DFT results

We ran r2SCAN meta-GGA on the Ti-Ru-Ga compound TiRu6Ga5 (Cmmm) and found that its cell volume per atom is 13.6 A^3/atom. When scandium gallium germanide (Sc5GaGe2) (Cmcm) is calculated with r2SCAN meta-GGA, the compression modulus is 86 GPa. We ran r2SCAN+U on cobalt aluminum oxide (CoAlO3) (R-3) (temperature: 300, grain: 20) and found that its maximum directional κ_L at room temperature from the r2SCAN+U phonon Boltzmann transport equation is 44.77 W/m-K, its r2SCAN+U BTE mean phonon thermal conductivity at room temperature neglecting phonon-isotope scattering is 44.23 W/m-K, its 4-phonon to total scattering rate ratio τ_4ph⁻¹/τ_tot⁻¹ for heat-carrying modes (phonon BTE, r2SCAN+U, 300 K) is 2.0 %, its MFP above which phonons contribute half of κ_L at room temperature from the Boltzmann transport equation with r²SCAN+U is 86.1 nm, its a-axis lattice thermal conductivity κ_lat at room temperature (r2SCAN+U, phonon BTE) is 44.77 W/m-K and its b-axis κ_L at room temperature from the phonon BTE with r2SCAN+U is 44.77 W/m-K. When AlCrB2O6 (R-3) is calculated with r2SCAN+U, the compression modulus is 221 GPa. When the (01-11) surface plane of zinc hafnium nitride (ZnHfN2) (P3m1) is calculated with r2SCAN meta-GGA (remark: may be polar), the surface formation energy is 1.71 J m-2. We ran HSE06 hybrid DFT on SiS2O8 (P-3) and found that its calculated smallest direct gap is 7.76 eV. When barium indium protactinium sulfide (Ba2InPaS6) (P2_1/c) is calculated with r2SCAN meta-GGA, the shear elastic modulus is 25 GPa and the Young's modulus E is 68 GPa. We ran Meep, on r2SCAN on the Co-Ru-Ga compound CoRuGa2 (Fm-3m) and found that its dense-line contrast of the mask is 99.5 % and its mask-induced best-focus difference between two pitches is 9.5 nm.